Simulation summary

PdZr₂H₂ (I4/mmm), (100) face, 7.9 Å film | r2SCAN+D3(BJ)-ATM | calculated band gap 0.00 eV
Cu₄PdYb (F4̄3m), Pt on the Cu site (PtCu), 1 in 16 | r2SCAN meta-GGA | substitution energy -1.07 eV
Bi₂Sn₄Cu₅Au (P3m1), Ag on the Bi site (AgBi) (next to 6 Cu), 1 in 6 | r2SCAN meta-GGA | substitution energy 0.27 eV
Pd₂ZrMg, slab cut parallel to the (110) plane, about 9 Å thick, with Zn for the outermost Mg | HSE06 hybrid DFT (remark: doubtful) | density of states within about 0.2 eV of the Fermi level 0.535 states/eV per atom
ZnAu₅Sr, slab cut parallel to the (100) plane, about 11 Å thick | GGA-PBEsol (remark: doubtful) | density of states within about 0.2 eV of the Fermi level 0.322 states/eV per atom
plutonium oxybromide (P4/nmm) | r2SCAN meta-GGA (remark: doubtful) | calculated band gap 0.00 eV
Bi3GaO6 (P21/c) | SevenNet-l3i5 (machine-learned potential) | shear modulus (Hill average) 45.35 GPa | Young's modulus (Hill average) 120.9 GPa | Poisson's ratio (Hill average) 0.333 | longitudinal speed of sound in a polycrystal 4.437 km/s | transverse speed of sound in a polycrystal 2.221 km/s | elastic Debye temperature 305.5 K
Pb4SSe3 (Pmm2), neutral Pb vacancy (site 1 of 3), 32-atom cell | r2SCAN meta-GGA | calculated widest gap near the Fermi level 0.583 eV | calculated gap between filled and empty levels 0.000 eV
K₂CsBr₃ (P3̄m1) | HSE06 hybrid DFT | lattice constant a 4.860 Å | lattice constant c 12.01 Å
vanadyl molybdate (P4/n), Sb on the vanadium site (Sb_V), 1 in 4 | r2SCAN+rVV10 | net spin moment of the cell 2 μB | largest spin moment on one atom 0.625 μB
KIrS2 (R-3m), (11-20) surface, 5.6 Å film | r2SCAN meta-GGA | mean distance to the nearest neighbour 2.526 Å | distance between the film's outermost nuclei 4.844 Å | shortest distance between two atoms 2.287 Å
HfNi2Cu (I4/mmm) | GGA-PBEsol (remark: without LO-TO splitting) | top optical phonon 218 cm-1
Y₅GeTe₄, slab cut parallel to the (001) plane, about 9 Å thick, with Sc for the outermost Y | r2SCAN meta-GGA | calculated band gap 0.00 eV
In₅Ge (Cmmm), (100) face, 10.6 Å film | GGA-PBEsol | work function 3.93 eV
GaTi₄C₂Se (P6̄m2) | PET-MAD-S 1.6 (machine-learned potential) | bulk modulus 140 GPa
Zr3Si2 (P4/mbm) | r2SCAN meta-GGA | calculated band gap 0.00 eV